First-principles data

Calculations on W substituting for Ti in Ti2ZnN in P63/mmc (1 in 16) with r²SCAN+rVV10 yield a substitutional energy of 2.07 eV.
With r²SCAN, we obtain for an Al atom occupying a Ge lattice site in Cu2ZnGeS2Te2 in Fmm2 (1 out of 4) an electronic DOS in a window of about ±0.4 eV centered on the Fermi energy of 0.166 states/eV per atom.